Computed values

compound & case & method & remark & result \\
\hline
an extra Ir atom in amorphous ZrSiO4 & charge +3, Fermi level at mid-gap, mean over cells' lowest sites & DD-PBE0 on r2SCAN geometries & not checked against measurements; a learned potential made the glass & formation energy with μ_Ir set to the energy of an isolated Ir atom -3.08 eV \\
GaN & Ca-for-Ga substitution neighboring an interstitial F atom (Ca_Ga–F_i), charge -2, atom: N with 3 Ga at 1.86 to 1.92 Å and 1 Ca at 2.29 Å, 2.3 Å from the defect & PBEsol ΔSCF on r2SCAN geometries & such values missed their lab check & ΔEB(N 1s) relative to the perfect crystal -1.91 eV \\